Simulation summary

uncovered (110) face of molybdenum, Cl atom (bonded to W, and to Mo of the surface; one of 2 alike) of intact adsorbed WCl5, coverage 0.89 per nm²; r2SCAN+rVV10 (remark: at best metastable, as a reacted form is lower); d_Cl-W: 2.46 Å; r(Cl_ads–Mo_surf): 2.43 Å; height z (z = 0 at the top heavy atom of the adsorbate-free surface): 2.5 Å
uncovered (111) face of rhodium, Cl atom (in Cl2OW; bonded to W, and to Rh of the surface) of reacted WOCl4 (split into Cl2OW (on Rh) and 2 × Cl (on Rh)), coverage 1.01 per nm²; r2SCAN+rVV10 (remark: other products may be lower); d_Cl-W: 2.35 Å; r(Cl_ads–Rh_surf): 2.49 Å; height z (z = 0 at the top heavy atom of the adsorbate-free surface): 2.6 Å